| formula | symmetry | case | theory | remark | result |
|---|---|---|---|---|---|
| rock-salt TiN | Fm-3m | Sc on Ti's site | r2SCAN | not checked against measurements | relaxation volume ΔV_rel 3.1 Å³; formation energy sensitivity to equibiaxial tensile strain in the (001) plane, ∂E_form/∂ε -91 meV/%; slope of defect formation energy vs. axial tensile strain, uniaxial stress in the [100] direction -37 meV/% |
| first transition state in the aqueous oxidation of the Si-Si bond of Si(OH)2F-SiH3 (a cluster model of silicon) by H2O2 | - | 3 further explicit waters, etchant at 1 mol/L, multistep oxidation; at this point: Si-O forms and H transfer | B3LYP-D4/C-PCM | - | internuclear distance of the scissile Si–Si bond to the leaving group 2.345 Å; magnitude of the imaginary wavenumber 325 cm-1; forming Si–O bond distance 1.971 Å; attack angle relative to the bond to the leaving group 89 ° |
| gaseous ZnCl(dmp) | - | name: chloro(3-dimethylaminopropyl)zinc | ωB97M-V without VV10//ωB97X-D3(BJ) | - | net dipole moment 4.84 D |
| amorphous InGaZnO_x (In/Ga/Zn molar ratio 1/2/1) | - | O atom (neighbours Ga at 1.82 Å (which has 4 O), In at 2.06 Å (4 O), In at 2.24 Å (5 O); 3.21 Å from the defect) at an O vacancy (charge +2; the missing O was bonded to 2 Ga and 1 Zn; nearest metals Zn at 2.1 Å, Ga at 2.7 Å, Ga at 2.9 Å, Ga at 3.3 Å and Ga at 3.3 Å) | r2SCAN | such values missed their lab check; a learned potential made the glass; includes a lasting rearrangement of the glass; the sign means little, as η is near 1 | ¹⁷O C_Q 4.72 MHz; EFG asymmetry parameter η 0.93 |
| gas-phase dissociation InBr3(NHMe2) → InBr3 + HNMe2 | - | - | PBE0-D3(BJ)//ωB97X-D3(BJ) | not checked against measurements | bond dissociation energy D_0 1.40 eV |
| a-Al2O3 with OH coverage of 7.2 nm⁻² | - | surface Al atom (bonded to 5 O, and to N of the adsorbate; 1.9 Å below the adsorbate-free surface's top heavy atom) beside intact adsorbed NH3, adsorbed at a surface density of 0.90 × 10¹⁴ per cm² | r2SCAN ΔSCF on r2SCAN+rVV10 geometries | one small patch, and a learned potential made the glass; the surface is metastable, as it has a lower form | Al 2p3/2 chemical shift referenced to the substrate's own Al 2p3/2 line 0.65 eV; initial-state term of ΔEB(Al 2p3/2) relative to the substrate line 0.47 eV; final-state contribution to the Al 2p3/2 core-level shift relative to the substrate peak 0.18 eV |
| rutile TiO2 with 2 Al_Ti and 1 V_O per 8-f.u. cell | - | lowest-energy configuration found, (101) film coherently strained to RuO2, space group P1, ideal rutile axes | LDA | not checked against measurements; undoped rutile TiO2 comes out much too soft; includes local shifts around the defects | mean Ti polar displacement along the a axis 0.031 Å; polar displacement parallel to b averaged over titanium sites 0.028 Å; average polar displacement of Ti along c 0.041 Å; P_ion (formal charges) 10.8 μC/cm² |
| La on Al's site in a stack of amorphous Al2O3 between Mo(110) electrodes with 6.2 more O per nm² | - | 9.1 Å from the electrode's outer plane at interface 2, in the amorphous Al2O3, at a site bonded to 4 O, 8.9×10¹³ per cm² | LAK | one site in one model; the defect moves or rebonds away from this site; includes a wider rearrangement of the stack; not checked against measurements | formation energy at the electrode's Fermi level (against double hcp La and fcc Al) 1.45 eV |
| gas-phase reaction Mo(C6H6)(CO)3 → Mo(C6H6)(CO)2 + CO | - | - | optB88-vdW//PBE0-D3(BJ) | the same calculation in ωB97M-V missed its lab check | enthalpy of reaction at 298 K 233.5 kJ mol⁻¹ |
| Cl-covered Si(001)-2×1 | - | reaction H(g) + Cl* → HCl(g) (abstraction by a radical) at a surface Ge atom next to Si, 2.36 nm² cell | HSE06-D3(BJ)//r2SCAN+rVV10 with a CCSD(T) cluster correction | not checked against measurements | adsorption energy before reaction (negative if bound) -0.02 eV; ΔE_rxn from the separated reactants to the separated products -0.91 eV; E_rxn with the gaseous product still adsorbed, relative to the separated reactants -1.05 eV; E_des of the gaseous product 0.14 eV |
| the gas-phase dissociative electron attachment e⁻ + AsOCl → AsO⁻ + Cl | - | - | B2GP-PLYP-D3(BJ)//ωB97X-D3(BJ) | not checked against measurements | thermochemical threshold Eth(0 K) 2.13 eV |
| orthorhombic TiSi2 | Fddd | freestanding (001) thin film (t = 1.07 nm), a < b < c setting, 5 atomic planes, ordered O adatoms on the top face, coverage 5.1 nm⁻² | RPBE on rescaled r2SCAN geometries | not checked against measurements | surface binding energy per adsorbed O atom with respect to ½ O2 (negative if favourable, not ZPE-corrected) -3.13 eV |
| amorphous SiO2 with one OH group to six Si (modelled as Si36O75H6) | - | one CH4 molecule | transition-state theory on r2SCAN+rVV10 | not checked against measurements; the glass is a bond-switching model; uncertain by an order of magnitude or more; a real film may be far more permeable; in some cells counted from a lower form of the glass, or a lower path may be missing | log10 permeability in mol/(m s Pa) at 25 °C (dilute-gas limit, median of 5 cells) -30.6; log10 permeability in mol/(m s Pa) at 200 °C (dilute-gas limit, median of 5 cells) -24.7; log10 permeability in mol/(m s Pa) at 400 °C (dilute-gas limit, median of 5 cells) -21.6 |
| reaction Ru(dmpd)* + O* → Ru* + CH3C(CH2)CHC(CH3)CH2O* on Ru(10-11) | - | dmpd: 2,4-dimethylpentadienyl | optB88-vdW//rev-vdW-DF2 | the same calculation in rev-vdW-DF2 missed its lab check; the saddle is only one stage's, and another may be higher; a much lower path may exist; DFT didn't follow the whole path | transition-state energy relative to the separately adsorbed reactants 3.01 eV |
| tetragonal LaI2 | I4/mmm | at the r2SCAN equilibrium geometry | r2SCAN + SOC + Boltzmann transport with a constant mean free path | not checked against measurements; without dispersion, so weakly bound layers or chains may lie too far apart | transverse orbital magnetoresistance ratio averaged over three axes for field times mean free path of 100 T nm 0.27 %; transverse orbital magnetoresistance ratio averaged over three axes for field times mean free path of 1000 T nm 17 %; ordinary (orbital) longitudinal magnetoresistance averaged over three axes at a field–mean-free-path product of 100 T nm 0.28 %; ordinary (orbital) longitudinal magnetoresistance averaged over three axes at a field–mean-free-path product of 1000 T nm 16 % |
| anatase (TiO2) | - | Al–vacancy complex (Al_Ti–V_O), charge +2, spin 1/2, about C1 symmetry, nucleus: Ti with 6 O at 1.86 to 2.05 Å, 2.05 Å from the atom with the most spin | HSE06 | the defect's images may have set the spin's place | PAW-sphere p spin population of the atom -0.003 electrons; atomic d spin population ρd (PAW sphere) -0.026 electrons |
| the transition state in the aqueous cleavage of the Ge-Ge bond of GeH2(GeH3)-GeH3 (a cluster model of germanium) by HCl | - | 3 further explicit waters, etchant at 1 mol/L, its parts already together, direct path with no adduct; at this point: Ge-Cl forms, Ge-Ge breaks and 2 H transfers | B3LYP-D4/C-PCM | - | internuclear distance of the scissile Ge–Ge bond to the leaving group 3.429 Å; magnitude of the imaginary wavenumber 466 cm-1; forming Ge–Cl bond distance 2.293 Å; attack angle relative to the bond to the leaving group 168 ° |
| amorphous HfO2 with 6.7×10¹⁴ OH/cm² | - | reaction O-H* + Si(nPr)(OMe)3 → O-Si(nPr)(OMe)2* + MeOH (Si(nPr)(OMe)3 = trimethoxy(propyl)silane), 10 Pa gas pressure, 1.19 nm² cell | transition-state theory on r2SCAN+rVV10 | this method missed its lab check on sticking probabilities; one patch of a glass that a learned potential made; other bonds change too | log10 of the reverse rate constant in s⁻¹ at 250 °C 3.9 |
| aqueous cleavage of the Si-Si bond of SiF-Si at a corner of a ten-atom cage cut from silicon and capped with H, as on a (111) face (a cluster model of silicon) by water | - | associative pathway in pure water, 3 extra explicit H2O | ωB97M-V/SMD//B3LYP-D4 | this method missed its lab check | Gibbs energy change ΔG for forming the prereaction complex from the separated reactants at 25 °C 23.0 kJ mol⁻¹; relative Gibbs energy of TS1 (Si-O formation, 25 °C, separated reactants taken as zero) 78.9 kJ mol⁻¹; free energy of the adduct intermediate relative to the isolated reactants at 25 °C 68.9 kJ mol⁻¹; TS2 free energy relative to the sum of the isolated reactants (Si-Si breaking, transfer of 2 H, T = 25 °C) 101.6 kJ mol⁻¹; relative free energy of the product complex (PC) at 25 °C, with the sum of the isolated reactants set to zero -58.7 kJ mol⁻¹ |
| non-defective Al–O bond near the a-Al2O3/In2O3(001) (bixbyite) interface | - | 2.0 Å into the amorphous Al2O3 from interface 2, total charge 0, reaction: Al-O + H2 → Al-H + H-O | r2SCAN | one path at one site in one model; may include a change elsewhere in the stack; an end point may not be fully relaxed; the path dips below its start; not checked against measurements | energy of the initial state with respect to the neutral site plus free H2 2.12 eV |
| Cd atom inserted into amorphous Al2O3 | - | q = +1, average of the lowest-energy sites of the cells | r2SCAN | a learned potential made the glass | Bader charge of Cd 0.77 e; total magnetisation 1 μ_B |
| bare Pt(111) | - | reaction MoCl5 → MoCl4* + Cl* at a full inhibitor layer of acetic acid (bound by AcOH → C2H3O2* + ½ H2; 7.2 per nm²), less one molecule per cell,, 1.67 nm² cell | rev-vdW-DF2//r2SCAN+rVV10 | not checked against measurements; the adsorbed precursor is ionized, so this holds only at about one per cell; the inhibitors move aside, over an unknown barrier | surface reaction barrier starting from the adsorbed state 1.72 eV |
| amorphous In-Ga-Zn oxide (In:Ga:Zn = 1:3:2) | - | In atom (bonded to 6 O; 3.14 Å from the defect) at interstitial H (charge -1; as H on metal; nearest metals Zn at 1.7 Å, Zn at 1.7 Å, Zn at 2.4 Å, Zn at 3.1 Å and In at 3.1 Å) | HSE06 on r2SCAN geometries | such values missed their lab check, which had only other elements; a learned potential made the glass; usually not the lowest form at this charge | C_Q(¹¹⁵In) -221 MHz |
| Zn in place of one Ru atom 4.2 Å below the Ru/Si-terminated CsCl-type RuSi(110) surface | - | - | RPBE on rescaled rev-vdW-DF2 geometries | the same calculation in rev-vdW-DF2 missed its lab check on pure metals | reaction energy ΔE for host + Zn(s) → Zn-substituted host + Ru(s) 2.78 eV |
| non-crystalline In-Zn oxide of metal composition In:Zn = 1:5 | - | O atom (bonded to 1 In and 4 Zn; to 1 In and 3 Zn without the defect; 3.99 Å from the defect) at interstitial H (charge -1; as H on metal; nearest metals Zn at 1.6 Å, Zn at 1.9 Å, Zn at 2.4 Å, Zn at 2.4 Å and Zn at 2.9 Å) | LAK on r2SCAN geometries | such values missed their lab check; a learned potential made the glass; usually not the lowest form at this charge | ¹⁷O C_Q 2.11 MHz |
| amorphous InGaZnO4 (cooled at 270 K/ps) | - | O atom (bonded to 1 In, 1 Ga and 1 Zn; 2.28 Å from the defect) at an O vacancy holding two H (charge +2; as one H on metal and a hydroxyl; the missing O was bonded to 2 Ga and 1 Zn; nearest metals Ga at 1.8 Å, Zn at 1.9 Å, Ga at 2.4 Å, In at 2.8 Å and Zn at 3.6 Å) | LAK on r2SCAN geometries | such values missed their lab check; a learned potential made the glass; includes a lasting rearrangement of the glass | ¹⁷O C_Q -4.24 MHz |
| h-BN (monolayer, free-standing), defect: CH_N | - | - | r2SCAN+rVV10 | a lower bound, as the guest's own compounds aren't counted; not checked against measurements | E_f (q = 0), B-rich, μ_C from graphite and μ_H from H2 gas 0.13 eV; E_f (q = 0), N-rich, μ_C from graphite and μ_H from H2 gas 2.82 eV |
| the reaction cyclo[CCHCHCHCH]* → cyclo[CCCHCHCH]* + H* on Si-terminated PtSi(011) (axes b < a < c) | - | - | r2SCAN+rVV10//rev-vdW-DF2 | the same calculation in rev-vdW-DF2 missed its lab check | activation barrier relative to the adsorbed reactant 1.39 eV |
| β-Si3N4 | - | H–H complex (H_i–H_i), charge -1, spin 1/2, about Cs symmetry, nucleus: Si with 4 N at 1.71 to 1.73 Å, 3.13 Å from the atom with the most spin, mean of 2 alike | PBEsol on HSE06 geometries | this charge is never the stable one | integrated spin magnetization in the atom's Voronoi volume 0.025 electrons |
| electron-impact dissociative attachment of SnCl4(PH3) gas forming SnCl3(PH3) and Cl⁻ | - | - | r2SCAN-D4//ωB97X-D3(BJ) | not checked against measurements | thermochemical threshold Eth(0 K) -0.21 eV |
| amorphous SiO2 of ordinary density, built by bond switching | - | one CO2 molecule, at one cell's bottleneck, in a ring of 8 Si and 8 O atoms, centred 2.11 Å from the nearest atom of the undisturbed glass, closest contact C to O 2.44 Å | transition-state theory on r2SCAN+rVV10 | not checked against measurements; the glass is a bond-switching model; may hold only below about 10^4 Pa; uncertain by an order of magnitude or more; a real film may be far more permeable | cell-specific log10 permeability (mol/(m s Pa), dilute gas, T = 25 °C) -28.9 |
| hydrogenated amorphous SiC with 42 atomic percent hydrogen (simulated as Si40C44H60) | - | reaction Si-CH3 + NH3 → Si-NH2 + CH4 of one molecule with one Si-CH3 bond, arithmetic mean across 3 typical bonds | PBE0-D3(BJ) on r2SCAN+rVV10 geometries | the same calculation in r2SCAN+rVV10 missed its lab check on reaction energies; the glass is a bond-switching model | overall reaction energy from the separated molecule and glass to the reacted glass and gaseous by-product (negative if exothermic) -0.67 eV |